DFT results

Formula; Space group; Functional; Result
LiTl4Np3Te8; R-3m, no. 166; r2SCAN+rVV10; states at Fermi level with spin-orbit coupling 0.42 per eV per atom
Ta6Cr5Ru; Immm; r²SCAN; "states at Fermi level with spin-orbit coupling 0.63 per eV per atom; cohesive energy with spin-orbit coupling 5.78 eV/atom"
Gd3Sn7; Cmmm, no. 65; r²SCAN; states at Fermi level with spin-orbit coupling 0.39 per eV per atom
W5RhIr4; P4/mmm, no. 123; r²SCAN; "states at Fermi level with spin-orbit coupling 0.42 per eV per atom; cohesive energy with spin-orbit coupling 7.14 eV/atom"
Pd14AgTe; Amm2, no. 38; r²SCAN; states at Fermi level with spin-orbit coupling 1.17 per eV per atom
NiPdTe4; P2/m, no. 10; r2SCAN+rVV10; states at Fermi level with spin-orbit coupling 0.49 per eV per atom
IrPdCuSn; F-43m, no. 216; r²SCAN; states at Fermi level with spin-orbit coupling 0.47 per eV per atom
Cs2Cu3HgF12; C2/m, no. 12; r²SCAN; states at Fermi level with spin-orbit coupling 0.21 per eV per atom
Co2SbP; Pmmn; r²SCAN; states at Fermi level with spin-orbit coupling 0.56 per eV per atom
Ca3Au; Cmcm, no. 63; r²SCAN; states at Fermi level with spin-orbit coupling 0.82 per eV per atom
Ca2Ni4Ge3Sb; P-4m2, no. 115; r²SCAN; states at Fermi level with spin-orbit coupling 0.50 per eV per atom
Nb6PdAu; Cmmm, no. 65; r²SCAN; states at Fermi level with spin-orbit coupling 0.89 per eV per atom